First-principles data

| Crystal | Symmetry | Method | Result |
|---|---|---|---|
| CdHg₂Se₂S | Cmc2₁ | r2SCAN+rVV10 | mass density 7.05 g/cm³; formation energy with respect to competing phases 39 meV per atom; cohesive energy 2.27 eV atom⁻¹ |
| V₃BiO₉ | C222₁ | DFT (r2SCAN) | Wulff shape elongation 1.82; flatness of the Wulff polyhedron 1.25; area fraction of the dominant facet family in the Wulff shape 73 %; average surface energy γ_avg of the Wulff particle 0.22 J m-2; formation energy at a particle size of 5 nm -2.234 eV atom⁻¹; equilibrium crystal shape (ECS) sphericity Ψ 0.78 |
| AlInSe₃ | P6₁ | r2SCAN+rVV10 | calculated bandgap 2.13 eV |
| La4O4NF | P2/m | hybrid DFT (HSE06) | calculated bandgap 3.14 eV |